Computed values

When Co<sub>4</sub>N<sub>12</sub>OP<sub>6</sub> in I-43m is calculated with PET-OMat-S (machine-learned potential) (remark: not the ground state; without LO-TO splitting), the ω<sub>max</sub>(Γ) is 1073 cm^-1. We ran r²SCAN on CrNa<sub>2</sub>O<sub>4</sub> in R-3 (-1% biaxial strain parallel to (0001)) (remark: without LO-TO splitting) and found that its ω<sub>max</sub>(Γ) is 976 cm^-1.